Hf3S4SeTe (space group No. 156) was studied in N12 (remark: doubtful: it includes the strain energy of another functional's geometry), where its heat of formation equals -1.31 eV atom⁻¹.

Within LAK, ordered Sn0.5Ge0.25Si0.25P (space group No. 82) is found to have an electronic density of states near the Fermi level (within about 0.2 eV) of 0.121 states/eV per atom.

NpCo2 (space group No. 227) was studied in r2SCAN (remark: doubtful), where its calculated energy band gap equals 0.00 eV.

ordered Mg0.25Cd0.75 (space group No. 59) was studied in r2SCAN, where its electronic density of states near the Fermi level (within about 0.2 eV) equals 0.260 states/eV per atom.

Within MACE-MPA-0 (machine-learned potential), MnWB (space group No. 127) (same cell size and shape as MoWB) is found to have a G_VRH of 96.65 GPa, an E_VRH of 230.5 GPa, a single-crystal elastic constant C11 of 259.8 GPa, a single-crystal elastic constant C12 of 71.08 GPa, a single-crystal elastic constant C13 of 59.89 GPa and a single-crystal elastic constant C33 of 227.4 GPa.

Within HSE06, RbLuTe2 (space group P63/mmc) is found to have a calculated lowest direct bandgap of 2.968 eV, a G_VRH of 18.00 GPa, an E_VRH of 44.88 GPa, a single-crystal elastic constant C11 of 54.52 GPa, a single-crystal elastic constant C12 of 18.35 GPa and a single-crystal elastic constant C13 of 16.74 GPa.

SrY2S3 (space group Immm) was studied in HSEsol, where its electronic density of states near the Fermi level (within about 0.2 eV) equals 0.299 states/eV per atom.

HfNbCGe (space group No. 164) ((11-20) plane strained biaxially by -1.2%) was studied in r2SCAN, where its electronic density of states near the Fermi level (within about 0.2 eV) equals 0.367 states/eV per atom, its total energy per atom referenced to zero strain equals 4.502 meV per atom and its mean in-plane stress σ_∥ (positive = tensile) equals -3.987 GPa.

PtN2O2 (space group R-3m) was studied in rev-vdW-DF2, where its heat of formation equals -0.35 eV atom⁻¹.

ZnB2C8N8 (zinc tetracyanoborate) (space group No. 164) was studied in LDA, where its calculated energy band gap equals 5.49 eV.

Ru5Co (space group No. 65) was studied in PBEsol, where its electronic density of states near the Fermi level (within about 0.2 eV) equals 1.088 states/eV per atom.

ordered Ni3In0.5Al0.25Ga0.25 (space group No. 139) ((001) plane strained biaxially by -1.6%) was studied in PBEsol, where its a-axis lattice constant equals 5.039 Å, its unit cell dimension c equals 14.61 Å, its D_calc equals 9.228 g/cm3, its avg. NN distance r_NN equals 2.488 Å, its min. Ga–1NN distance equals 2.478 Å and its longest Ga bond length in the first coordination shell equals 2.520 Å.